Computed values

erniggliite (Tl2SnAs2S6), free carriers (electrons) by HSE06 + spin-orbit coupling => maximum power factor divided by relaxation time at 600 K with a Seebeck coefficient magnitude of at least 100 μV/K 6.8 ×10¹⁰ W/(m K² s)
Cs2Se3 (Cmc2_1, No. 36) by r2SCAN+rVV10 => root-mean-square displacement of Cs along one axis at 298 K 0.172 angstrom, root-mean-square displacement of Se along one axis at 298 K 0.167 angstrom
CdIn2Se4 (I-42m, No. 121) by r2SCAN+rVV10 => root-mean-square displacement of Cd along one axis at 298 K 0.137 angstrom, root-mean-square displacement of In along one axis at 298 K 0.119 angstrom, root-mean-square displacement of Se along one axis at 298 K 0.118 angstrom
ZnMn2O4 (I4_1/amd, No. 141), at 300 K by r2SCAN+U => frequency at 50% cumulative lattice thermal conductivity 73 cm^-1, frequency at 90% cumulative lattice thermal conductivity 225 cm^-1
B19 TiAu (Pmma), at 300 K by DFT-r2SCAN (remark: metallic, and in good metals electrons carry most of the heat; the lattice part leaves out scattering by electrons, so may be too high) => lattice thermal conductivity κL 5.5 W/m·K, phonon thermal conductivity of the isotopically pure crystal 5.6 W/m·K, phonon thermal conductivity κph in grains of size 100 nm 3.8 W/m·K, lattice thermal diffusivity (D_lat) 2.4 mm²/s, constant-volume heat capacity 2.35 MJ/(m³ K), heat-capacity-weighted anharmonic linewidth-to-frequency ratio in percent 1.5
BiHfIrO6 (P-31c, No. 163), at 600 K by DFT-r2SCAN => frequency at 50% cumulative lattice thermal conductivity 44 cm^-1, frequency at 90% cumulative lattice thermal conductivity 285 cm^-1
AcBrClF (R3m, No. 160), at 600 K by r2SCAN+rVV10 => ω at 50% κph accumulation (100 nm grains) 47 cm^-1, ω at 90% κph accumulation (100 nm grains) 98 cm^-1
SrBiO3 (C2/m, No. 12) by HSE06 + spin-orbit coupling => σ/τ in the direction of maximum conductivity at zero doping and T = 600 K 0.0010 ×10¹⁸ per Ω m s, σ/τ in the direction of maximum conductivity at zero doping and T = 900 K 0.041 ×10¹⁸ per Ω m s, second-largest eigenvalue of the σ/τ tensor at zero doping and 600 K 0.00072 ×10¹⁸ per Ω m s, second-largest eigenvalue of the σ/τ tensor at zero doping and 900 K 0.029 ×10¹⁸ per Ω m s, relaxation-time-normalized conductivity at 600 K (undoped, third-highest principal value) 0.00043 ×10¹⁸ per Ω m s, relaxation-time-normalized conductivity at 900 K (undoped, third-highest principal value) 0.019 ×10¹⁸ per Ω m s